hybrid DFT (HSE06) gives a substitutional boron atom adjacent to a substitutional aluminum atom in diamond cubic Si in Fd-3m (charge -1, spin 1/2, about C3v symmetry, nucleus: Si with 1 B at 2.04 Å and 3 Si at 2.39 to 2.40 Å, 2.04 Å from the atom with the most spin, mean of 3 alike) (remark: probably depends on the cell's size) a net unpaired spin inside the atomic Voronoi polyhedron of 0.015 electrons, a local s-channel spin population (PAW-sphere projection) of -0.001 electrons, a l = 1 component of the spin population in the atom's PAW sphere of 0.001 electrons and a d-projected spin magnetization within the atom's PAW sphere of 0.005 electrons.
PBEsol on HSE06 geometries predicts that iron at an interstitial site in 4H-SiC in P6_3mc (4H polytype, charge -1, spin 1/2, about C1 symmetry, nucleus: Fe with 4 C at 1.98 to 2.02 Å and 6 Si at 2.19 to 2.27 Å, part of the defect and with the most spin) has a net unpaired spin inside the atomic Voronoi polyhedron of 0.671 electrons.